Compound, Space group, Functional, Unscreened plasma energy of free electrons [eV], Least unscreened plasma energy over polarisations [eV], Lowest plasmon [eV], Plasmonic quality −ε1/ε2 at 633 nm, Sunlight absorbed by an opaque piece [%], Daylight through a 10 nm film [%]
La-Rh-Ag-Sn compound LaRhAgSn2, P4/nmm, r2SCAN, 4.45, 3.32, 12.91, 0.12, 44, 36